Calculated properties

| compound | space group | system | method | result |
|---|---|---|---|---|
| K2LiScI2Br4 | I4/m | +1.5% biaxial strain in the (110) plane | r²SCAN | static k value 15.4 |
| trigonal lanthanum titanium bismuth oxide (LaTiBiO6) | P312, no. 149 | - | MACE-MPA-0 (machine-learned potential) | shear modulus (VRH average) 42.99 GPa; Young's modulus (Voigt–Reuss–Hill average) 115.5 GPa; stiffness matrix element C11 211.9 GPa; stiffness matrix element C12 117.9 GPa; stiffness matrix element C13 87.40 GPa; stiffness matrix element C33 139.8 GPa |